Calculated properties

Crystal	Symmetry	System	Theory	Total magnetization of the cell [μ_B]	Maximum local spin moment [μ_B]
VTi$_3$Te$_8$	#166	neutral N interstitial, 24-atom cell	HSEsol	3.256	1.892
monoclinic LaTaO4	P21/c	Mo substituting for Ta, 1 in 4	r2SCAN	1	0.792